With a mean-field microkinetic model on RPBE//rev-vdW-DF2 (worse than guessing on published processes), we obtain for thermal (plasma-free) ALD of Ir on Ir(211), IrF6 + B2H6 chemistry (doses: 10 Pa for 2 s then 100 Pa for 10 s, with 5 s purges) (remark: this model missed its lab check; every site acts as a step edge in the model; saturation is unsure, as dense layers rebuild the surface; etching; that may be false, as this functional puts deposition too far uphill) a net growth per cycle of iridium at a deposition temperature of 100 °C of -440 atoms/nm², a net growth per cycle of iridium at a deposition temperature of 200 °C of -5300 atoms/nm², a net growth per cycle of iridium at a deposition temperature of 300 °C of -4500 atoms/nm² and a net growth per cycle of iridium at a deposition temperature of 400 °C of -4400 atoms/nm².

With transition-state theory on optB88-vdW//r2SCAN+rVV10, we obtain for the reaction Ru(EtCp)* + H2 → RuH(EtCp)* + H* (with that H on an atom that held the fragment) on amorphous Ta2O5 slab with a surface OH density of 4.7 nm⁻² after a single ligand exchange between Ru(EtCp)2 and O-H* giving O-Ru(EtCp)* and HEtCp (1.27 nm² cell, gas at 10 Pa) (remark: not checked against measurements; one patch of a glass that a learned potential made; the adsorbed molecule has a nearly broken bond; the product can fall back, so it assumes a further step that takes 1 s; the slab has a lower form) a log10 of net reaction events per site per second at 150 °C, disregarding competing reactions of -16.0, a log10 of net reaction events per site per second at 250 °C, disregarding competing reactions of -14.9, a log10 of net reaction events per site per second at 350 °C, disregarding competing reactions of -14.3 and a log10 of net reaction events per site per second at 450 °C, disregarding competing reactions of -13.8.